{"formula": "gaseous CoOCl2", "case": "name: dichlorooxocobalt", "xc": "binary-encounter-Bethe (BEB) theory on Hartree-Fock orbitals with an ωB97M-V threshold", "remark": "not checked against measurements; Hartree-Fock's electronic state may differ from DFT's", "electron-impact ionization rate constant (Maxwellian EEDF, Te = 2 eV) [m³/s]": 1e-16, "electron-impact ionization rate constant (Maxwellian EEDF, Te = 3 eV) [m³/s]": 1.2e-15, "electron-impact ionization rate constant (Maxwellian EEDF, Te = 5 eV) [m³/s]": 9.5e-15, "electron-impact ionization rate constant (Maxwellian EEDF, Te = 10 eV) [m³/s]": 5.7e-14}
{"formula": "the aqueous cleavage of the Si-N bond of Si(NHSiH3)3-NH2 (a cluster model of silicon nitride) by HO2⁻ (keeping its O-O bond)", "case": "3 further explicit waters, etchant at 1 mol/L, associative path", "xc": "PBE0-D3(BJ)/SMD//B3LYP-D4", "remark": "this method missed its lab check; ωB97M-V's Si-N barriers are far below those from measured etch rates", "Gibbs free energy of activation ΔG‡ at 25 °C for the greatest climb from the reactants or any previously reached minimum [kJ mol⁻¹]": 55.8, "log₁₀(k_TST/s⁻¹) per bond (25 °C, [etchant] = 1 M)": 3.0}
{"formula": "neutral hydrolysis of the Si–H bond of SiGe in aqueous media (cluster model: Si(GeH₃)₂(OH)–H)", "case": "associative pathway in pure water, 3 extra explicit H2O", "xc": "ωB97M-V/SMD//B3LYP-D4", "remark": "this method missed its lab check", "electronic energy of the pre-reaction complex with respect to the separated reactants [kJ mol⁻¹]": -36.6, "electronic energy of the first transition structure (Si–O formation accompanied by 2 H transfers) measured from the reactants at infinite separation [kJ mol⁻¹]": 42.5, "ΔE_elec of the intermediate (adduct) vs. separated reactants [kJ mol⁻¹]": 36.7, "electronic energy of transition state 2, where the silicon–hydrogen bond breaks and hydrogen is transferred, relative to infinitely separated reactants [kJ mol⁻¹]": 66.1, "ΔEel(separated reactants → product complex) [kJ mol⁻¹]": -84.8}
{"formula": "OH/NH-terminated β-Si₃N₄(0001) (6.0 OH/nm², 6.0 NH/nm²)", "case": "etch step (*N)2(*NH)SiF + HF(g) + HF(g) → (*N)2SiF2···*NH2 + HF(g) (HF adding across the Si-N back bond (to *NH), with a second HF as the proton's relay), periodic slab with a lateral area of 1.50 nm²", "xc": "r2SCAN+rVV10", "remark": "one edge is a state of the slab's back; the surface is metastable, as it has a lower form", "energy of the highest occupied state of the initial slab, referenced to vacuum [eV]": -6.56, "lowest unoccupied level of the slab relative to the vacuum level before reaction [eV]": -1.94, "highest occupied energy level of the slab relative to vacuum after the reaction step and removal of any gaseous product [eV]": -6.18, "slab LUMO energy vs. vacuum after reaction, with any gas-phase product removed [eV]": -1.60}
{"formula": "model native oxide of W: a-WO₃, 4.1 OH nm⁻²", "case": "reaction [C4H9S]* + MoCl5 → Cl* + [C4H9S]MoCl4 at a full inhibitor layer of butanethiol (bound by BuSH + OH* → C4H9S* + H2O; 4.1 per nm²), lateral cell area: 1.46 nm²", "xc": "r2SCAN+rVV10", "remark": "not checked against measurements; a lower path may exist; an unconfirmed saddle; one patch of a glass that a learned potential made", "transition-state energy referenced to the reactants at infinite separation [eV]": 0.30, "activation barrier from the adsorbed state [eV]": 0.97}
{"formula": "atomic H adsorbed on Rh(111) precovered with 6.0 CH3 per nm²", "case": "1.01 nm² cell", "xc": "rev-vdW-DF2", "remark": "the search may have missed a lower arrangement of the layer", "Bader net charge Q_ads [e]": -0.18, "change in surface work function after adsorption [eV]": 0.19, "largest harmonic frequency of the adsorbed species [cm⁻¹]": 1093}
{"formula": "ZnO", "sg": "P6₃mc, no. 186", "case": "intrinsic I2 fault on the (0001) plane, 3% tensile strain normal to the plane, including the work done against the constant normal stress", "xc": "PBEsol on r2SCAN geometries", "electron potential energy discontinuity at the fault, positive if higher on the cation-face side [eV]": -0.101}
{"formula": "near-interfacial H_i defect in an a-Al₂O₃/a-InGa₃Zn₂O₈ stack", "case": "within amorphous InGa₃Zn₂O₈, 0.6 Å off interface 1, attached to 1 O in charge state q = +1, to 1 Zn in charge state q = -1", "xc": "HSE", "remark": "one site in one model", "total spin magnetisation in charge state 0 [μ_B]": 1, "shortest bond distance from the H atom, to a neighbouring Zn, charge state 0 [Å]": 1.856, "atomic charge of H in the intrinsic atomic orbital basis, charge state 0 [e]": -0.05, "Hirshfeld spin on the main spin-bearing atom, H, q = 0 [μ_B]": 0.45}
{"formula": "gaseous SiMe(SiH3)", "case": "name: methyl(silyl)silicon", "xc": "ωB97M-V//ωB97X-D3(BJ)", "contribution of silicon 3p atomic orbitals to the molecular orbital that loses an electron on vertical ionization [%]": 66, "contribution of silicon 3s atomic orbitals to the molecular orbital that loses an electron on vertical ionization [%]": 18, "contribution of hydrogen 1s atomic orbitals to the molecular orbital that loses an electron on vertical ionization [%]": 10, "portion of the vertically ionised orbital falling outside the shells occupied in the free atoms [%]": 4, "root-mean-square orbital radius r_rms of the electron removed by vertical ionization [Å]": 1.9}
{"formula": "α-AlF3(01-12) with one added AlF3 unit", "case": "reaction Al(acac)2* + F* → AlF(acac)2(g) at the added Al atom (originally bonded to 5 F), 1.92 nm² cell", "xc": "RPBE//r2SCAN+rVV10", "remark": "not checked against measurements; a state may be metastable", "E_des of the etch product [eV]": 1.40}
{"formula": "bare TiN(100)", "case": "reaction [C5H9O2]* + MoCl5 → Cl* + [C5H9O2]MoCl4* at a full inhibitor layer of pivalic acid (bound by tBuCOOH → C5H9O2* + ½ H2; 3.9 per nm²), 1.78 nm² cell", "xc": "r2SCAN+rVV10", "remark": "not checked against measurements; from a constrained structure, not a true saddle; the adsorbed precursor is ionized, so this holds only at about one per cell; the reference layer relaxed to a lower form", "activation barrier from the adsorbed state [eV]": 3.58}
{"formula": "Au₃In", "sg": "Pmmn, no. 59", "case": "(111)-oriented top face, current direction [101̄], single-crystalline, specularity p = 0, a axis shorter than b", "xc": "r2SCAN + a Boltzmann size-effect model", "remark": "not checked against measurements; its bulk resistivity comes from a calculation that missed its lab check", "electrical resistivity as a 5 nm thin film at 295 K [μΩ·cm]": 20.1, "electrical resistivity as a 10 nm thin film at 295 K [μΩ·cm]": 15.6, "electrical resistivity as a 20 nm thin film at 295 K [μΩ·cm]": 13.3}
{"formula": "aqueous reaction with reactants HF and Si(OH)₂(GeH₃)₂ and products SiF(OH)₂(GeH₃) and GeH₄", "case": "non-ionized species at 1 mol·L⁻¹ in pure water, solvent not modeled explicitly", "xc": "ωB97M-V/C-PCM//B3LYP-D4", "remark": "checked against only a few measurements", "change in Gibbs energy on reaction at 25 °C [kJ mol⁻¹]": -146.4}
{"formula": "gas-phase dissociative ionization e⁻ + GaMe(NMe3) → Ga(NMe3) + CH3⁺ + 2 e⁻", "xc": "CCSD(T)//ωB97X-D3(BJ)", "remark": "not checked against measurements", "0 K thermochemical threshold energy [eV]": 12.46}
{"formula": "rhombohedral Sb₂Te₃", "case": "Zn on the Sb site", "xc": "r2SCAN+rVV10 with HSE06 band edges + a hydrogenic model with r2SCAN's band mass", "remark": "an unsure finite-size correction; spin-orbit coupling matters here, and is left out; this method missed its lab check", "ε(-/0) − Ev [eV]": 0.00, "Ec − ε(-/0) [eV]": 0.43}
{"formula": "tetragonal (P42/nmc) HfO2 with La on 6.25% of the cation sites and Nb on 6.25% of the cation sites", "case": "clamped to the polar phase's (001) plane at 0% biaxial strain, in its own lowest orientation, one quasi-random Hf28La2Nb2O64 cell", "xc": "r2SCAN+rVV10", "remark": "the tetragonal cell is distorted, and is tetragonal only on average", "cell volume per cation [Å3]": 33.88, "σ∥ (mean in-plane stress, tensile positive) [GPa]": -0.4}